Calculated properties

Task: estimate the GGA-PBEsol result for Fe4 Mn1 (R-3m, No. 166).
Answer: computed band gap 0.0 eV

Q: What does r2SCAN+rVV10+SOC give for substitutional antimony on the selenium site (site 7 of 7) in Hf3 S1 Se7 Zr1 (P3m1, No. 156) (1-in-21 replacement) (remark: doubtful: it includes the strain energy of another functional's geometry)?
A: The substitution energy is 2.9 eV.

Q: What does r²SCAN give for the (101) surface of BaBe2N2 (I4/mcm) (4.7 Å film)?
A: The electron affinity is 0.9 eV.

Task: estimate the r2SCAN+D4 result for the (110) surface of SrAg3Ga2 (C2/m) (12.4 Å film).
Answer: work function 3.3 eV